lithium tetraiodoaluminate (LiAlI4) [I-4]; r²SCAN+rVV10; largest coupling k² of a plate's longitudinal thickness vibration: 0.6 %; largest longitudinal piezoelectric strain coefficient d: 6.0 pC/N; largest longitudinal piezoelectric stress coefficient e: 0.07 C/m²; largest longitudinal piezoelectric voltage coefficient: 142.0 mV m/N; hydrostatic piezoelectric coefficient: 0.0 pC/N; largest piezoelectric shear coefficient of any cut: 20.9 pC/N